Computed values

When a surface Ti atom (bonded to 8 Si, and to Xe of the adsorbate; 0.1 Å below the adsorbate-free surface's top heavy atom) beside reacted XeF2 (split into Xe (on Ti) and 2 × F (on Ti)) on TiSi₂(001) (Strukturbericht C54, clean surface) (coverage 0.64 per nm²) is calculated with r2SCAN+rVV10 (remark: the thin slab distorts; the surface is metastable, as it has a lower form; other products may be lower), the smallest bond length d(Ti–Si) is 2.54 Å, the length of the longest titanium–silicon bond is 2.99 Å and the Ti–Xe bond length to the adsorbate is 3.09 Å.